compound, symmetry, case, functional, remark, result
Ni₉PdAl₂, P4/mmm, -, r²SCAN + spin-orbit coupling, -, orbital contribution to the Pd magnetic moment with spins oriented along the c axis 0.028 μ_B
ScCrMn, I212121, -, r²SCAN + spin-orbit coupling, -, MCA constant 0.055 MJ/m³; magnetocrystalline anisotropy energy 0.0093 meV per magnetic atom
La₂MnRh₂, Immm, -, r²SCAN + spin-orbit coupling, -, orbital contribution to the Mn magnetic moment with spins oriented along the c axis 0.015 μ_B; orbital moment μL of Mn for spins parallel to [0.93 1 0] 0.007 μ_B
Co₂ZnB, C2/m, -, r²SCAN + spin-orbit coupling, -, MCA constant 0.0003 MJ/m³; magnetocrystalline anisotropy energy 0.00 meV per magnetic atom
Ra₂YIrO₆, Fm3̄m, -, r2SCAN, -, spin-wave stiffness 448 meV Å²; micromagnetic exchange constant 2.4 pJ/m
LaY₃(BO₃)₄, R32, n-type carriers, HSE06 + spin-orbit coupling, -, maximum power factor divided by relaxation time at room temperature 4.0 ×10¹⁰ W/(m K² s); maximum power factor divided by relaxation time at 600 K 8.2 ×10¹⁰ W/(m K² s); maximum power factor divided by relaxation time at 900 K 13 ×10¹⁰ W/(m K² s)
Ca₂MnIrO₆, C2/m, -, r²SCAN+U, -, electric field gradient Vzz at Mn 0.95 ×10²¹ V/m²; EFG asymmetry (Mn) 0.27
tetragonal yttrium dicarbide, I4/mmm, temperature: 600 K, r2SCAN, "metallic, and in good metals electrons carry most of the heat; by r2SCAN, their part is 51 W/(m K) at 300 K; the lattice part leaves out scattering by electrons, so may be too high", phononic part of the thermal conductivity for heat flow along the crystallographic a axis 9.6 W/(m·K); κL along b 9.6 W/(m·K); c-axis phonon thermal conductivity kph 26 W/(m·K)
PbSnTe2, R-3m, Te vacancy, HSE06, further charges may be stable, ε(2+/0) − Ev 0.46 eV; Ec − ε(2+/0) 0.20 eV
Rb2BiMg3F12, R-3m, -, r2SCAN, -, cell volume per atom 16 Å3/atom
La₄IrSb, P2₁/m, -, r2SCAN, -, Bader partial charge averaged over La sites 1.04 e; Bader partial charge averaged over Ir sites -2.34 e; Bader partial charge averaged over Sb sites -1.81 e
AgSeF5, Cc, holes, r²SCAN + spin-orbit coupling, "The holes are so heavy that they may hop rather than move in bands, which the calculation assumes", maximum power factor divided by relaxation time at 600 K 6.3 ×10¹⁰ W/(m K² s); maximum power factor divided by relaxation time at 900 K 5.2 ×10¹⁰ W/(m K² s)
bixbyite In2O3, Ia-3, "interstitial Cr, in the growth that favours it most", r²SCAN with HSE06 band edges, further charges may be stable, formation energy for EF in the middle of the band gap -0.94 eV
Nb₂FeP, P2₁/m, -, r²SCAN + spin-orbit coupling, -, orbital moment μL of Fe for spins parallel to [−0.65 −0.23 1] 0.062 μ_B; orbital moment μL of Fe for spins parallel to [1 −0.17 0.48] 0.055 μ_B
orthorhombic beryllium silicon nitride, -, "Fe-on-Be substitution (Fe_Be), under the most favorable growth conditions for the defect", r²SCAN with HSE06 band edges, -, formation energy E_f of the defect with charge +3 for a Fermi level at the top of the valence band -0.76 eV
Sc4C3, I-43d, interstitial H, HSE06, -, ε(+/-) − Ev 0.43 eV; Ec − ε(+/-) 0.58 eV
Ti₂Mn₃Ge, P6₃/mmc, -, r2SCAN, -, paramagnetic Curie–Weiss temperature -377 K
MnGe₆Se₈, R3̄, -, r²SCAN + spin-orbit coupling, -, MCA constant 0.052 MJ/m³; magnetocrystalline anisotropy energy 0.12 meV per magnetic atom
amorphous Ti0.9Sr0.1O1.9 on GaN, -, -, r²SCAN with hybrid band edges, a learned potential made the glass; this method missed its lab check, VBO (barrier for holes) 0.973 eV
Nb₂Cr₃Ir, P6₃/mmc, -, r²SCAN + spin-orbit coupling, -, orbital contribution to the Cr magnetic moment with spins oriented along the c axis -0.013 μ_B; Cr orbital magnetic moment (spin quantization axis along [120]) 0.001 μ_B
monolayer PtSe2 on Al(111), -, -, r²SCAN+rVV10, -, vacuum level shift on adding the 2D layer 0.676 eV
C₃₀H₂₄Cl₆N₄O₈Zn₂, P1̄, -, r²SCAN+rVV10 shifted to the HSE06 gap, -, direct absorption edge (α = 10 μm⁻¹) 3.04 eV
PtZn₂Al, Pmmn, -, r2SCAN, -, electric field gradient Vzz at Pt -3.87 ×10²¹ V/m²; EFG asymmetry (Pt) 0.11
CaWN₃, C2/m, -, r²SCAN shifted to the HSE06 gap, -, direct contribution to the absorption coefficient at 589 nm 7.8 per μm
FeRh₆Pt, P6̄m2, -, r²SCAN + spin-orbit coupling, -, MCA constant 0.59 MJ/m³; magnetocrystalline anisotropy energy 0.41 meV per magnetic atom
Bi₄Te₅S, Cm, positive charge carriers (holes), r²SCAN + spin-orbit coupling, "The undoped crystal's own electrons and holes change the coefficient by 10 μV/K or more up to 10¹⁹ per cm³ at 300 K, up to 10²⁰ at 600 K and up to 10²⁰ at 900 K, and the second set's often at heavier doping and lower temperature too. Those values hang on the gap, and on giving electrons and holes the same relaxation time. r2SCAN usually makes a gap too narrow. HSE06 gives these bands a gap of 0.04 eV", thermoelectric power at 600 K and a carrier density of 1e+18 cm⁻³ 2 uV/K; thermoelectric power at 600 K and a carrier density of 1e+21 cm⁻³ 72 uV/K
Ba3Lu4O9, R3, "interstitial Lu, in the growth that favours it most", r²SCAN with HSE06 band edges, -, formation energy for EF in the middle of the band gap 0.64 eV
Rb₂LiAlBi₂, Ibam, positive charge carriers (holes), r²SCAN + spin-orbit coupling, "The undoped crystal's own electrons and holes change the coefficient by 10 μV/K or more up to 10¹⁸ per cm³ at 600 K and up to 10¹⁹ at 900 K, and the second set's often at heavier doping and lower temperature too. Those values hang on the gap, and on giving electrons and holes the same relaxation time. r2SCAN usually makes a gap too narrow. HSE06 gives these bands a gap of 0.55 eV", thermoelectric power at room temperature and a carrier density of 1e+21 cm⁻³ 29 uV/K
Y2CoNi, P21/m, -, r2SCAN, -, mean spins by Hirshfeld partitioning (Co) 1.20 μB
"film of tetragonal ZnGeP₂(101) on tetragonal CuGaS₂(101), fit 2", -, -, r²SCAN+rVV10 with HSE06 band edges, this method missed its lab check, valence-band offset (ZnGeP₂ minus CuGaS₂) 0.49 eV; conduction-band offset (ZnGeP₂ minus CuGaS₂) 0.18 eV
PdBr₄Cl, P1̄, -, r²SCAN+rVV10 shifted to the HSE06 gap, -, direct contribution to the absorption coefficient at 589 nm 4.1 per μm
NiAs₂O, C2/m, -, r2SCAN, -, O quadrupolar coupling constant CQ (absolute value) 4.54 MHz; highest zero-field quadrupole resonance frequency of the O nuclei 1.26 MHz